Ag2TaV2S6 (P-1) by DFT (r2SCAN) => energy offset ΔE to the next same-spin valence band 0.17 eV
Na2TlNpBr6 (R3) by r2SCAN+rVV10 => energy offset ΔE to the next same-spin valence band 0.09 eV, energy separation between the spin-up and spin-down valence-band maxima 1.38 eV
Sr3Cu2O4Cl2 (No. 139) by DFT (r2SCAN) => energy offset ΔE to the next same-spin valence band 0.00 eV
K4CeSm3S8 (No. 166) by r2SCAN+rVV10 => energy offset ΔE to the next same-spin valence band 1.99 eV, energy separation between the spin-up and spin-down valence-band maxima 1.97 eV
KIrCl2F4 (No. 132) by DFT (r2SCAN) => energy offset ΔE to the next same-spin valence band 0.00 eV
NaTiVF6 (No. 15) by r2SCAN+U => energy offset ΔE to the next same-spin valence band 0.00 eV, energy separation between the spin-up and spin-down valence-band maxima 0.55 eV
cubic double perovskite Ba2ScOsO6 by DFT (r2SCAN) => energy offset ΔE to the next same-spin valence band 0.37 eV
C14H14B2CuN2O8S4 (No. 2) by r2SCAN+rVV10 => energy offset ΔE to the next same-spin valence band 1.09 eV, energy separation between the spin-up and spin-down valence-band maxima 0.91 eV